Computed values

At the GGA-PBEsol level, CaAlF5 (Immm) shows an E_f of -3.74 eV atom⁻¹.
At the DFT-LDA level, C14H4Cl6N4 (P-1) (remark: doubtful: it includes the strain energy of another functional's geometry) shows an E_f of -0.07 eV atom⁻¹.
According to SevenNet-l3i5 (machine-learned potential), Ta6S (P-1) has an E_f of -0.27 eV atom⁻¹.
According to MS-PBEl, Sc5SeS4 (R-3m) has an E_f of -1.80 eV atom⁻¹.